Formula, Case, Functional, Remark, Result
decomposition of surface-bound CH₃C(CH)CHC(CH₂)CH₃ to surface-bound CH₃C(CH)CHC(CH)CH₃ and hydrogen adatom on Ru(101̄5), -, rev-vdW-DF2, -, "length of the breaking C-H bond in the transition state 1.59 Å; rigid-slab imaginary frequency at the first-order saddle point, given as a positive number 836 cm-1; Bader charge on the adsorbate in the transition state (net) -0.68 e; ZPE(TS) − ZPE(reactant state) -0.05 eV"
surface reaction cyclo[C(O)CH₂CH₂CHCHCH₂CH₂CH](ads) → cyclo[C(O)CH₂CHCHCHCH₂CH₂CH](ads) + H(ads) on Cu(111), -, rev-vdW-DF2, -, "length of the breaking C-H bond in the transition state 1.62 Å; rigid-slab imaginary frequency at the first-order saddle point, given as a positive number 1023 cm-1; Bader charge on the adsorbate in the transition state (net) -0.79 e; ZPE(TS) − ZPE(reactant state) -0.19 eV"
CH₃CCH* → CH₃CC* + H* on the Si-terminated NbSi₂(101̄2) surface, -, rev-vdW-DF2, -, "length of the breaking C-H bond in the transition state 1.48 Å; rigid-slab imaginary frequency at the first-order saddle point, given as a positive number 950 cm-1; Bader charge on the adsorbate in the transition state (net) -1.99 e; ZPE(TS) − ZPE(reactant state) -0.16 eV"
decomposition of surface-bound CHNH₂ to surface-bound CNH₂ and hydrogen adatom on Rh(111), -, rev-vdW-DF2, -, "length of the breaking C-H bond in the transition state 1.30 Å; rigid-slab imaginary frequency at the first-order saddle point, given as a positive number 87 cm-1; Bader charge on the adsorbate in the transition state (net) -0.06 e; ZPE(TS) − ZPE(reactant state) -0.14 eV"
the reaction CCHCHCHCHO* → CCHCHCHCO* + H* on Ni(111), -, rev-vdW-DF2, -, "length of the breaking C-H bond in the transition state 1.70 Å; rigid-slab imaginary frequency at the first-order saddle point, given as a positive number 781 cm-1; Bader charge on the adsorbate in the transition state (net) -0.98 e; ZPE(TS) − ZPE(reactant state) -0.16 eV"
*CH₂CH + *O → *C₂H₂ + *OH on Mo(110), -, rev-vdW-DF2, "a lower path, on which other bonds change too, may exist", "length of the breaking C-H bond in the transition state 1.61 Å; forming H-O bond distance at the TS 1.39 Å; rigid-slab imaginary frequency at the first-order saddle point, given as a positive number 1485 cm-1; Bader charge on the adsorbate in the transition state (net) -1.95 e; ZPE(TS) − ZPE(reactant state) -0.12 eV"
the reaction CHNH2* → CNH2* + H* on Co/Si-terminated CoSi(100), -, rev-vdW-DF2, -, "length of the breaking C-H bond in the transition state 1.52 Å; rigid-slab imaginary frequency at the first-order saddle point, given as a positive number 648 cm-1; Bader charge on the adsorbate in the transition state (net) -0.62 e; ZPE(TS) − ZPE(reactant state) -0.16 eV"
c-[CH(O)CH₂CH₂CHCHCH₂CH₂CH]* + O* → c-[CCH₂CH₂CHCH(O)CH₂CH₂CH]* + OH* on Ir(211), -, rev-vdW-DF2, "a lower path, on which other bonds change too, may exist", "length of the breaking C-H bond in the transition state 1.38 Å; forming H-O bond distance at the TS 1.22 Å; rigid-slab imaginary frequency at the first-order saddle point, given as a positive number 1416 cm-1; Bader charge on the adsorbate in the transition state (net) -0.91 e; ZPE(TS) − ZPE(reactant state) -0.16 eV"
surface reaction cyclo[CH₂CH₂CH₂CH₂CH₂](ads) → cyclo[CH₂CH₂CH₂CH₂CH](ads) + H(ads) on W(110), -, rev-vdW-DF2, -, "length of the breaking C-H bond in the transition state 1.56 Å; rigid-slab imaginary frequency at the first-order saddle point, given as a positive number 834 cm-1; Bader charge on the adsorbate in the transition state (net) -0.38 e; ZPE(TS) − ZPE(reactant state) -0.14 eV"
elementary step Rh(C₂H₅)Cl₂* → Rh(C₂H₄)Cl₂* + H* at the Al/Rh-terminated (110) surface of RhAl, -, rev-vdW-DF2, -, "length of the breaking C-H bond in the transition state 1.69 Å; rigid-slab imaginary frequency at the first-order saddle point, given as a positive number 640 cm-1; Bader charge on the adsorbate in the transition state (net) -1.47 e; ZPE(TS) − ZPE(reactant state) -0.21 eV"
reaction Cu(hfac)2* → Cu(CF3C(O)CC(CF3)O)(hfac)* + H* on Al-terminated θ-CuAl2(001) precovered with 3.8 CH3 per nm², "1.83 nm² cell, hfac: hexafluoroacetylacetonate", rev-vdW-DF2, the surface itself rearranges; the search may have missed a lower arrangement of the layer, "length of the breaking C-H bond in the transition state 1.65 Å; rigid-slab imaginary frequency at the first-order saddle point, given as a positive number 1166 cm-1; ZPE(TS) − ZPE(reactant state) -0.21 eV"
*CHCHCHCHCO + *O → *CCHCHCHCO + *OH on Co(0001), -, rev-vdW-DF2, -, "length of the breaking C-H bond in the transition state 1.43 Å; forming H-O bond distance at the TS 1.28 Å; rigid-slab imaginary frequency at the first-order saddle point, given as a positive number 1556 cm-1; Bader charge on the adsorbate in the transition state (net) -1.91 e; ZPE(TS) − ZPE(reactant state) -0.12 eV"
elementary step N(CH₃)₂* → CH₃NCH₂* + H* on Si-terminated MoSi₂(101̄1) (hexagonal phase), -, rev-vdW-DF2, -, "length of the breaking C-H bond in the transition state 1.63 Å; rigid-slab imaginary frequency at the first-order saddle point, given as a positive number 578 cm-1; Bader charge on the adsorbate in the transition state (net) -0.77 e; ZPE(TS) − ZPE(reactant state) -0.17 eV"
C₂H₅* → CH₃CH* + H* on the Si-terminated C54-TiSi₂(111) surface, -, rev-vdW-DF2, -, "length of the breaking C-H bond in the transition state 1.73 Å; rigid-slab imaginary frequency at the first-order saddle point, given as a positive number 808 cm-1; Bader charge on the adsorbate in the transition state (net) -1.18 e; ZPE(TS) − ZPE(reactant state) -0.15 eV"
reaction Ni(iPr-amd)2* → Ni(CH3CH(CH3)NC(CH3)NC(CH3)CH3)(iPr-amd)* + H* on Ni-terminated δ-Ni2Si(100) (axes b < a < c), "iPr-amd: N,N'-diisopropylacetamidinate", rev-vdW-DF2, "the barrier may be too low, as DFT didn't follow the whole path", "length of the breaking C-H bond in the transition state 1.70 Å; rigid-slab imaginary frequency at the first-order saddle point, given as a positive number 446 cm-1; Bader charge on the adsorbate in the transition state (net) -0.16 e; ZPE(TS) − ZPE(reactant state) -0.17 eV"
C₂H₂* → CHC* + H* on the Ni/Si-terminated NiSi(010) surface (lattice parameters b < a < c), -, rev-vdW-DF2, -, "length of the breaking C-H bond in the transition state 1.59 Å; rigid-slab imaginary frequency at the first-order saddle point, given as a positive number 974 cm-1; Bader charge on the adsorbate in the transition state (net) -1.66 e; ZPE(TS) − ZPE(reactant state) -0.19 eV"
elementary step CH₂CHC* → CHCHC* + H* at the N/Ti-terminated (100) surface of TiN, -, rev-vdW-DF2, -, "length of the breaking C-H bond in the transition state 1.54 Å; rigid-slab imaginary frequency at the first-order saddle point, given as a positive number 1178 cm-1; Bader charge on the adsorbate in the transition state (net) -0.44 e; ZPE(TS) − ZPE(reactant state) -0.12 eV"